Compound  Space group  System  Theory  Result
Ag2ZnSiO4  Pc  -  AMSET without the carriers' screening of phonons (r²SCAN's bands fitted to HSE06's, with spin-orbit coupling)  electron mobility at 600 K (AMSET) 16 cm² V⁻¹ s⁻¹; maximum n-type power factor at 600 K (AMSET) 2.1 μW/(cm K²); AMSET-predicted Seebeck coefficient α at 600 K for 10¹⁹ cm⁻³ electron doping -253 μV K⁻¹; maximum figure of merit zT under electron doping at 600 K using an assumed lattice thermal conductivity 0.11; μe (AMSET, 600 K, second-best axis) 16 cm² V⁻¹ s⁻¹; electron POP scattering rate at 600 K (undoped crystal) 272.2 per ps
K2AgTaTe4  Fddd  -  AMSET without the carriers' screening of phonons (r²SCAN's bands fitted to HSE06's, with spin-orbit coupling)  electron mobility at 600 K (AMSET) 1 cm² V⁻¹ s⁻¹; maximum n-type power factor at 600 K (AMSET) 2.6 μW/(cm K²); AMSET-predicted Seebeck coefficient α at 600 K for 10¹⁹ cm⁻³ electron doping -530 μV K⁻¹; maximum figure of merit zT under electron doping at 600 K using an assumed lattice thermal conductivity 0.15; μe (AMSET, 600 K, second-best axis) 1 cm² V⁻¹ s⁻¹; electron POP scattering rate at 600 K (undoped crystal) 560.2 per ps
Bi3InS6  R3m  -  AMSET without the carriers' screening of phonons (r²SCAN's bands fitted to HSE06's, with spin-orbit coupling)  electron mobility at 600 K (AMSET) 33 cm² V⁻¹ s⁻¹; maximum n-type power factor at 600 K (AMSET) 3.0 μW/(cm K²); AMSET-predicted Seebeck coefficient α at 600 K for 10¹⁹ cm⁻³ electron doping -231 μV K⁻¹; maximum figure of merit zT under electron doping at 600 K using an assumed lattice thermal conductivity 0.16; μe (AMSET, 600 K, second-best axis) 48 cm² V⁻¹ s⁻¹; electron POP scattering rate at 600 K (undoped crystal) 145.4 per ps
Ag2In2SeS3  C2  -  AMSET without the carriers' screening of phonons (r²SCAN's bands fitted to HSE06's, with spin-orbit coupling)  electron mobility at 600 K (AMSET) 128 cm² V⁻¹ s⁻¹; maximum n-type power factor at 600 K (AMSET) 4.5 μW/(cm K²); AMSET-predicted Seebeck coefficient α at 600 K for 10¹⁹ cm⁻³ electron doping -169 μV K⁻¹; maximum figure of merit zT under electron doping at 600 K using an assumed lattice thermal conductivity 0.22; μe (AMSET, 600 K, second-best axis) 129 cm² V⁻¹ s⁻¹; electron POP scattering rate at 600 K (undoped crystal) 72.9 per ps
CuHg2AlTe4  I-4  temperature: 600, bands: hse06, carriers: electrons, doping: 19  AMSET without the carriers' screening of phonons (r²SCAN's bands fitted to HSE06's, with spin-orbit coupling)  electron mobility at 600 K (AMSET) 361 cm² V⁻¹ s⁻¹; μe (AMSET, 600 K, second-best axis) 359 cm² V⁻¹ s⁻¹; Fröhlich scattering fraction for electrons in the impurity-free crystal at 600 K 96 %; electron POP scattering rate at 600 K (undoped crystal) 47.4 per ps; AMSET carrier mobility at an n-type doping level of 10¹⁹ cm⁻³ and T = 600 K 228 cm² V⁻¹ s⁻¹; AMSET n-type conductivity at 600 K for n = 10¹⁹ cm⁻³ 365 S/cm
HgBeSe2  I-42d  -  AMSET without the carriers' screening of phonons (r²SCAN's bands fitted to HSE06's, with spin-orbit coupling)  electron mobility at 600 K (AMSET) 70 cm² V⁻¹ s⁻¹; maximum n-type power factor at 600 K (AMSET) 2.9 μW/(cm K²); AMSET-predicted Seebeck coefficient α at 600 K for 10¹⁹ cm⁻³ electron doping -171 μV K⁻¹; maximum figure of merit zT under electron doping at 600 K using an assumed lattice thermal conductivity 0.15; μe (AMSET, 600 K, second-best axis) 74 cm² V⁻¹ s⁻¹; electron POP scattering rate at 600 K (undoped crystal) 135.9 per ps
MgHg2Te3  Imm2  temperature: 600, bands: hse06, carriers: electrons, doping: 19  AMSET without the carriers' screening of phonons (r²SCAN's bands fitted to HSE06's, with spin-orbit coupling)  electron mobility at 600 K (AMSET) 257 cm² V⁻¹ s⁻¹; μe (AMSET, 600 K, second-best axis) 238 cm² V⁻¹ s⁻¹; Fröhlich scattering fraction for electrons in the impurity-free crystal at 600 K 97 %; electron POP scattering rate at 600 K (undoped crystal) 72.6 per ps; AMSET carrier mobility at an n-type doping level of 10¹⁹ cm⁻³ and T = 600 K 180 cm² V⁻¹ s⁻¹; AMSET n-type conductivity at 600 K for n = 10¹⁹ cm⁻³ 288 S/cm
BiSb3Se6  P21/m  -  AMSET without the carriers' screening of phonons (r²SCAN's bands fitted to HSE06's, with spin-orbit coupling)  electron mobility at 600 K (AMSET) 21 cm² V⁻¹ s⁻¹; maximum n-type power factor at 600 K (AMSET) 4.0 μW/(cm K²); AMSET-predicted Seebeck coefficient α at 600 K for 10¹⁹ cm⁻³ electron doping -296 μV K⁻¹; maximum figure of merit zT under electron doping at 600 K using an assumed lattice thermal conductivity 0.21; μe (AMSET, 600 K, second-best axis) 16 cm² V⁻¹ s⁻¹; electron POP scattering rate at 600 K (undoped crystal) 184.8 per ps
wurtzite-stannite Cu2CdGeS4  Pmn21  -  AMSET without the carriers' screening of phonons (r²SCAN's bands fitted to HSE06's, with spin-orbit coupling)  electron mobility at 600 K (AMSET) 136 cm² V⁻¹ s⁻¹; maximum n-type power factor at 600 K (AMSET) 6.0 μW/(cm K²); AMSET-predicted Seebeck coefficient α at 600 K for 10¹⁹ cm⁻³ electron doping -191 μV K⁻¹; maximum figure of merit zT under electron doping at 600 K using an assumed lattice thermal conductivity 0.29; μe (AMSET, 600 K, second-best axis) 138 cm² V⁻¹ s⁻¹; electron POP scattering rate at 600 K (undoped crystal) 55.8 per ps
Cd4Te3S  Pmm2  -  AMSET without the carriers' screening of phonons (r²SCAN's bands fitted to HSE06's, with spin-orbit coupling)  electron mobility at 600 K (AMSET) 177 cm² V⁻¹ s⁻¹; maximum n-type power factor at 600 K (AMSET) 3.9 μW/(cm K²); AMSET-predicted Seebeck coefficient α at 600 K for 10¹⁹ cm⁻³ electron doping -140 μV K⁻¹; maximum figure of merit zT under electron doping at 600 K using an assumed lattice thermal conductivity 0.20; μe (AMSET, 600 K, second-best axis) 176 cm² V⁻¹ s⁻¹; electron POP scattering rate at 600 K (undoped crystal) 71.4 per ps
Cu2CdSiTe2S2  C2  -  AMSET without the carriers' screening of phonons (r²SCAN's bands fitted to HSE06's, with spin-orbit coupling)  electron mobility at 600 K (AMSET) 181 cm² V⁻¹ s⁻¹; AMSET-predicted Seebeck coefficient α at 600 K for 10¹⁹ cm⁻³ electron doping -183 μV K⁻¹; μe (AMSET, 600 K, second-best axis) 188 cm² V⁻¹ s⁻¹; electron POP scattering rate at 600 K (undoped crystal) 44.7 per ps; Fröhlich scattering fraction for electrons in the impurity-free crystal at 600 K 93 %; AMSET n-type PF_best/PF_worst at 600 K and the optimal doping for the best axis 1.3
In4Se3  Pnnm  temperature: 600, carriers: electrons, doping: 19  AMSET, without screening, in r²SCAN with spin-orbit coupling  electron mobility at 600 K (AMSET) 102 cm² V⁻¹ s⁻¹; AMSET-predicted Seebeck coefficient α at 600 K for 10¹⁹ cm⁻³ electron doping -198 μV K⁻¹; maximum n-type power factor at 600 K (AMSET) 8.5 μW/(cm K²)